Calculated properties

| Compound | Symmetry | Case | Method | Remark | Surface energy [J/m²] | expt. |
|---|---|---|---|---|---|---|
| ordered Cd₀.₅Zn₀.₅O | Pmn2₁ | (010) surface plane, film thickness 12.2 Å | DFT-PBEsol | - | 2.14 | - |
| AgClGaSb | R3m | (11-20) surface plane, film thickness 6.5 Å | SevenNet-0 (machine-learned potential) | - | 0.19 | - |
| CaSiSr | Pnma | (010) surface plane, film thickness 7.3 Å | MACE-MPA-0 (machine-learned potential) | - | 0.67 | - |
| ordered Ta₀.₅Nb₀.₅Se₄ | P422 | (100) surface plane, film thickness 5.9 Å | SevenNet-l3i5 (machine-learned potential) | - | -0.08 | - |
| FeMo₂ | P-3m1 | (11-20) surface plane, film thickness 10.9 Å | PW91 | doubtful: it includes the strain energy of another functional's geometry | 2.63 | - |
| zinc-blende GaAs | F-43m | (110) surface, 16.0 Å film | DFT (LDA) | doubtful: it includes the strain energy of another functional's geometry | 0.80 | surface energy 0.87 J/m² ((110) face, fracture energy, fracture experiments) |
| lautite (AsCuS) | - | (010) surface plane, film thickness 7.7 Å | DFT-PBE | - | 0.37 | - |
| InTl | Imma | (110) surface plane, film thickness 8.4 Å | DFT-PBE | - | 0.26 | - |
| B₂NP | R3m | (11-20) surface plane, film thickness 5.8 Å | DFT-PBEsol | doubtful: it includes the strain energy of another functional's geometry | 0.22 | - |
| Zintl phase NaTl | - | (001) surface plane, film thickness 13.4 Å | PET-OMat-S (machine-learned potential) | - | 0.32 | - |
| CNTaZr | R3m | (11-20) surface plane, film thickness 8.0 Å | PET-OMat-S (machine-learned potential) | - | 2.54 | - |
| rock-salt NZr | Fm-3m | (110) surface plane, film thickness 9.7 Å | optB88-vdW | doubtful: it includes the strain energy of another functional's geometry | 2.87 | - |
| marcasite-type FeP₂ | Pnnm | (010) surface plane, film thickness 8.4 Å | PET-OMat-S (machine-learned potential) | - | 1.67 | - |
| MoTa₂W₂ | Fmm2 | (010) surface plane, film thickness 9.1 Å | EAM (force field) | - | 2.24 | - |
| KMgSb | P4/nmm | (100) surface plane, film thickness 14.5 Å | PET-OMat-S (machine-learned potential) | - | 0.40 | - |
| ordered Hf₀.₅Ti₀.₅O₂ | C2/m | (100) surface plane, film thickness 5.1 Å | DFT-PBEsol | doubtful: it includes the strain energy of another functional's geometry | 1.15 | - |
| ordered Cd₀.₂Zn₀.₈S | R3m | (11-20) surface plane, film thickness 7.7 Å | DFT (LDA) | doubtful: it includes the strain energy of another functional's geometry | 0.63 | - |
| chalcopyrite As₂MgSi | - | (110) surface plane, film thickness 6.3 Å | r²SCAN+rVV10 | doubtful: it includes the strain energy of another functional's geometry | 0.86 | - |
| fluorite-type Al₂Pt | Fm-3m | (110) surface plane, film thickness 8.3 Å | DFT-PBEsol | - | 1.50 | - |
| La₂O₆S | C2/c | (001) surface plane, film thickness 11.9 Å | DFT-PBEsol | - | 0.79 | - |
| Ge₂NiTi | Pmn2₁ | (100) surface plane, film thickness 7.7 Å | DFT (LDA) | doubtful: it includes the strain energy of another functional's geometry | 1.47 | - |
| Cd4S3Te | R-3m | (11-20) surface, 5.8 Å film | AM05 | doubtful: it includes the strain energy of another functional's geometry | 0.68 | - |
| LuNbO₄ | P2₁ | (001) surface plane, film thickness 16.0 Å | LAK | doubtful: it includes the strain energy of another functional's geometry | 2.12 | - |
| NaTl-type CdLi | Fd-3m | (111) surface plane, film thickness 15.5 Å | DFT-PBEsol | doubtful: it includes the strain energy of another functional's geometry | 0.69 | - |